Computed values

With r2SCAN meta-GGA, we obtain for Ti2NbCo3 (Imma) a G of 81 GPa and an E of 209 GPa.

With r2SCAN meta-GGA, we obtain for Zn16SnSi7O40 (Cm) a G of 30 GPa and an E of 81 GPa.

Calculations on nickel perchlorate (Ni(ClO4)2) (R-3) with r2SCAN+U yield a G of 15 GPa and an E of 32 GPa.

Calculations on In7Te10 (R32) with r2SCAN+rVV10 yield a G of 12 GPa and an E of 30 GPa.

Calculations on TaIr (Pmma) with r2SCAN meta-GGA yield a G of 95 GPa and an E of 256 GPa.

With r2SCAN meta-GGA, we obtain for MnGaB (Cmmm) a G of 92 GPa and an E of 222 GPa.

With r2SCAN meta-GGA, we obtain for NaCd (Fd-3m) a G of 11 GPa and an E of 29 GPa.

With r2SCAN meta-GGA, we obtain for AuScO2 (R-3m) a G of 44 GPa and an E of 121 GPa.